compound	case	method	remark	infrared intensity (per cell, field normal to the surface) [km/mol]
alpha-cristobalite SiO$_2$ (101) surface carrying 4.9 × 10¹⁴ single silanols/cm²	band of the rock of CH2 bonded to C and N (mixed with the C-C stretch of CH2 bonded to C and N; the 3rd highest in wavenumber of 4 such; one mode per cell) at the reacting site after the step O-H* + SiMe3(NC4H8) → O-SiMe2(NC4H8)* + CH4, 1.6 nm² cell	DFT-PBEsol	not checked against measurements; the product may have lower forms	1.0